{"formula": "amorphous SiO2 with 4.1 OH/nm²", "case": "band of the Hf-N stretch of N bonded to two C and Hf (mixed with the N-C stretch of CH3 bonded to N; one mode per cell) at the reacting site before the step (O)2Hf(NEtMe)2* + H2O → (O)2Hf(NEtMe)(OH)* + HNEtMe (earlier: Hf(NEtMe)4 binds at O-H and loses NEtMe as HNEtMe, then the grafted group loses NEtMe as HNEtMe to another O-H), A_cell = 1.5 nm²", "xc": "DFT-PBEsol", "remark": "not checked against measurements; one small patch, and a learned potential made the glass; rough, from few k-points", "total in-plane IR intensity per cell (both components added) [km/mol]": 0.7}